Calculated properties

| Formula | Space group | Case | Theory | Remark | Result |
|---|---|---|---|---|---|
| [Hf(C3H6NO3)(OH)3(H2O)] in water | - | distorted octahedral, singlet, ligand bound by 1 alcohol O and 1 carboxyl O, protonated at amine N; ligand, in any protonation state: L-serinate | ωB97M-V/SMD//B3LYP-D4 with no outer waters | - | net atomic charge of hafnium from intrinsic atomic orbitals 1.66 e; intrinsic atomic orbital charge on the L-serinate ligand -0.33 e; net charge of the inner-sphere water molecule in the intrinsic atomic orbital basis 0.19 e; mean IAO charge of the hydroxo ligands -0.51 e; max q_IAO(H) 0.439 e |
| bilayer of GaSe-type GaInTe2 (Te-Ga-In-Te from the bottom) in AbbA BccB stacking | - | bottom-up stacking notation, uppercase anions | r²SCAN+rVV10 | not checked against measurements | energy of the top of the valence band measured from the vacuum level on the upper side, at 0.12 of the distance from Γ to K -5.352 eV; VBM weight on layer 1 from the bottom 41 %; VBM weight on layer 2 from the bottom 59 %; vacuum-aligned CBM at M (top-side vacuum reference) -4.138 eV; projected weight of the lowest-energy conduction band state on layer 1 from the bottom 96 %; projected weight of the lowest-energy conduction band state on layer 2 from the bottom 4 % |
| monoclinic ZrO2 | P21/c | Ni on Zr's site, charge -2, spin 1, about C1 symmetry, nucleus: O with 2 Zr at 2.00 to 2.03 Å and 1 Ni at 2.04 Å, 2.04 Å from the atom with the most spin | DD-PBE0 on HSE06 geometries | - | ¹⁷O isotropic hyperfine coupling constant -19.9 MHz; axial component of the ¹⁷O hyperfine tensor, (A∥ − A_iso)/2 -5.78 MHz; ¹⁷O CQ -0.93 MHz; net unpaired spin inside the atomic Voronoi polyhedron 0.058 electrons |
| pristine RuAl(110) | - | Ni atom (bonded to 4 C, and to 2 Al and 2 Ru of the surface) of intact adsorbed NiCp2, surface coverage 1.00 nm⁻² | RPBE ΔSCF on r²SCAN+rVV10 geometries | not checked against measurements; partly dissociated, with a bond stretched by over 18%; less sure for a transition metal in a compound | Ni 2p3/2 BE shift from Ni with 4 bonded C neighbors in Ni(CO)4 vapor (WF of the adsorbate-free surface added) -4.57 eV |
| the reaction HCOOH* → CHOH* + O* on Rh(111) precovered with 9.9 F per nm² | - | 1.01 nm² cell | optB88-vdW//rev-vdW-DF2 | not checked against measurements | reaction energy for separately adsorbed reactants and products 0.98 eV |
| Si-substituted Pca2₁ Hf0.75Zr0.25O2, 3.12% of cation sites | - | fully relaxed, one Hf23Zr8SiO64 special quasirandom structure (SQS), single-domain, x_1 along the long axis and x_3 along P, with P referenced to fluorite | DFT-r2SCAN | not checked against measurements | elastic stiffness coefficient c44 (Voigt notation) 84 GPa; elastic stiffness coefficient c55 (Voigt notation) 70 GPa; elastic stiffness coefficient c66 (Voigt notation) 112 GPa |
| c-In2O3 | - | substitutional molybdenum on the indium site neighboring substitutional aluminum on the indium site (Mo_{In}–Al_{In}), charge +1, spin 1, on the In site with 6 O at a mean 2.18 Å and the In site with 6 O at a mean 2.19 Å, about C1 symmetry, nucleus: Mo with 6 O at 2.01 to 2.17 Å, part of the defect and with the most spin | DFT-HSE06 | transition-metal guests' couplings missed their lab check; the orbital term is left out, and may be large | ⁹⁵Mo principal hyperfine coupling constant of smallest magnitude 63.0 MHz; intermediate-magnitude principal value of the ⁹⁵Mo hyperfine tensor 88.1 MHz; principal value of A(⁹⁵Mo) largest in magnitude 100 MHz; ⁹⁵Mo Fermi-contact coupling AFC (core-polarization part) 18.1 MHz |
| bilayer of GaSe-type Ga2SSe (Se-Ga-Ga-S from the bottom) on ZrS2 in AbC CbbC stacking | - | stacking sequence read from the bottom up, capital letters denote anions, lattice-matched by strain | rev-vdW-DF2 | not checked against measurements; sensitive to the choice of valence shells | energy relative to AbC AccA stacking 67.69 meV per unit cell; vdW gap d_vdW (atomic plane to atomic plane) 3.603 Å |
| a-Al2O3-coated a-InGa3Zn2O8 | - | O atom (bonded to 1 H at 0.97 Å, 1 Ga at 1.95 Å and 2 Zn at 2.02 to 2.10 Å; bonded to the added H; 2.4 Å into the amorphous InGa3Zn2O8 from the interface) at W on Ga's site with added H (charge +4; 2.5 Å into the amorphous InGa3Zn2O8 from the interface) in a stack | HSE06 ΔSCF | atoms' shifts narrowly missed their lab check; one small model of the interface; includes a wider rearrangement of the stack; an unsure alignment; a lower structure may be missing | EB − ⟨EB⟩ for O 1s (average taken inside the amorphous InGa3Zn2O8 without the defect) 2.94 eV |
| HfZrO4 | Pc | Al on Hf's site next to N on O's site, polar orthorhombic phase, Hf and Zr in alternate (001) planes, charge -1, spin 1/2, on the O site with 2 Hf and 1 Zr at a mean 2.11 Å, about C1 symmetry, nucleus: O with 2 Zr at 2.04 to 2.14 Å and 1 Hf at 2.13 Å, 2.89 Å from the atom with the most spin | DFT-HSE06 | this charge is never the stable one | smallest-magnitude principal value of the ¹⁷O hyperfine tensor -4.44 MHz; ¹⁷O principal hyperfine coupling constant (middle by magnitude) -4.53 MHz; principal component of A(¹⁷O) with the largest absolute value -14.3 MHz; core contribution to the ¹⁷O Fermi contact term 2.45 MHz |
| O vacancy near the interface of ZrO2/SiO2 on the Si(001) substrate | - | 1.7 Å into the a-SiO2 layer from interface 3, its second interface with ZrO2, bonded to 2 Si | DFT-HSE06 | one site in one model; includes a wider rearrangement of the stack; not converged with the cell's size; this method missed its lab check; includes rebonding | ΔQ (+2/0) 25.7 amu^½ Å |
| zinc-blende ZnSe | F-43m | K on Zn's site, with the pure elements as reservoirs | rev-vdW-DF2 with HSE06 band edges | not converged with the cell's size; not checked against measurements | formation energy (EF = Eg/2) 1.37 eV; stable charge state q at midgap EF -1 e |
| luzonite-type Ga3AlAs4 | - | argon interstitial (Ar_{i}), atomically ordered alloy | DFT-r2SCAN | - | Bader charge of the Ar atom in charge state 0 -0.19 e |
| O vacancy with added N near the amorphous Al2O3/amorphous InGaZnO4 interface | - | at a depth of 0.2 Å in amorphous InGaZnO4 from interface 1 | DFT-HSE06 | one site in one model; one charge is only metastable; the glass itself may hold the carrier; the defect moves or rebonds away from this site; includes a wider rearrangement of the stack; its depth differs with its charge; this method missed its lab check | Et − Ev (+4/+3), a-InGaZnO4 3.24 eV |
| Mo3Si | Pm-3n | He trapped at a vacancy of Si, He next to 2 Mo and 4 Si, one Mo atom moved from its own site to a site of Si, including the vacancy's formation, He taken from He gas, removed Si referred to the pure element | r²SCAN+rVV10 on rescaled r²SCAN geometries | not checked against measurements | dissolution energy neglecting zero-point vibrations 6.21 eV; solution energy including r2SCAN zero-point energy 6.31 eV |
| the reaction (CH3)2NNH2* → CH3N(CH2)NH2* + H* on Ru(0001) precovered with 1.3 dmpd per nm² | - | 1.59 nm² cell, dmpd: 2,4-dimethylpentadienyl | rev-vdW-DF2 | this method missed its lab check on clean surfaces' barriers; the clean surface's cell may differ in width | transition-state energy relative to that on the clean surface, both referenced to the gas phase 0.38 eV |